Pb3SnS4 (space group R-3m), at p = 2 GPa by PET-MAD-S 1.6 (machine-learned potential) (remark: without LO-TO splitting) => highest zone-center phonon 255 cm⁻¹
LiCo2P2 (space group I4/mmm) by r2SCAN (remark: without LO-TO splitting) => highest zone-center phonon 502 cm⁻¹
SiPdGe (space group P-62m) by MACE-MPA-0 (machine-learned potential) (remark: without LO-TO splitting) => highest zone-center phonon 268 cm⁻¹
AuCd2GaTe4 (space group I-42m) by HSE06 (remark: without LO-TO splitting) => highest zone-center phonon 195 cm⁻¹
BeGaAlSe4 (space group I-4), -0.8% (001) biaxial strain by B3LYP+SOC (remark: without LO-TO splitting) => highest zone-center phonon 461 cm⁻¹
CaAlSi (space group I4_1md) by PBEsol (remark: without LO-TO splitting) => highest zone-center phonon 434 cm⁻¹
NbRuIrCo (space group Pmmm) by PBEsol (remark: without LO-TO splitting) => highest zone-center phonon 212 cm⁻¹
FeNi2Ge (space group Fm-3m) by r2SCAN (remark: without LO-TO splitting) => highest zone-center phonon 233 cm⁻¹
dihafnium sulfide (space group P6_3/mmc), +0.75% (0001) biaxial strain by HSE06 (remark: without LO-TO splitting) => highest zone-center phonon 323 cm⁻¹
IrAg2CuAl4 (space group P3m1), uniaxial [11-20] strain of +1.6% by r2SCAN (remark: without LO-TO splitting) => highest zone-center phonon 376 cm⁻¹
Zr4CN3 (space group R-3m), +1.5% shear strain between [0001] and [1-100] by PET-MAD-S 1.6 (machine-learned potential) (remark: without LO-TO splitting) => highest zone-center phonon 563 cm⁻¹
La3YBi4 (space group Cmmm) by MACE-MPA-0 (machine-learned potential) (remark: without LO-TO splitting) => highest zone-center phonon 144 cm⁻¹